- Fe8Ir (I4/mmm): r²SCAN+DMFT at 600 K with a fixed double counting resistivity change with the assumed scattering rate scaled by 0.1 11 %, paramagnetic-state power factor at 600 K from dynamical mean-field theory 0.0 μW/(cm K²), electronic contribution to the thermal conductivity at 600 K (DMFT) 20.3 W/(m K)
- IrInO4 (P2/c, no. 13), double counting: following, bands: r2scan, kelvin: 600: r²SCAN+DMFT at 600 K resistivity change with the assumed scattering rate scaled by 0.1 45 %, paramagnetic-state electron thermal conductivity at 600 K from dynamical mean-field theory 6.6 W/(m K)
- GaVMn2 (Fm-3m, no. 225), double counting: fixed, bands: r2scan, kelvin: 1500: r²SCAN+DMFT at 1500 K with a fixed double counting resistivity change with the assumed scattering rate scaled by 0.1 6 %, paramagnetic-state electron thermal conductivity at 1500 K from dynamical mean-field theory 16.1 W/(m K)
- Heusler Co2FeGe (Fm-3m), double counting: fixed, bands: r2scan, kelvin: 600: r²SCAN+DMFT at 600 K with a fixed double counting resistivity change with the assumed scattering rate scaled by 0.1 11 %, paramagnetic-state power factor at 600 K from dynamical mean-field theory 10.4 μW/(cm K²), paramagnetic-state electron thermal conductivity at 600 K from dynamical mean-field theory 10.1 W/(m K)
- W2RbO6 (R3m, no. 160): r²SCAN+DMFT at 600 K resistivity change with the assumed scattering rate scaled by 0.1 25 %, paramagnetic-state electron thermal conductivity at 600 K from dynamical mean-field theory 1.5 W/(m K)
- CoLaSb2 (P4/nmm, no. 129): r²SCAN+DMFT at 600 K with a fixed double counting resistivity change with the assumed scattering rate scaled by 0.1 63 %
- diiron silicide (P-3m1, no. 164), double counting: fixed, bands: r2scan, kelvin: 1200: r²SCAN+DMFT at 1200 K with a fixed double counting resistivity change with the assumed scattering rate scaled by 0.1 14 %, paramagnetic-state power factor at 1200 K from dynamical mean-field theory 5.9 μW/(cm K²), paramagnetic-state electron thermal conductivity at 1200 K from dynamical mean-field theory 12.5 W/(m K)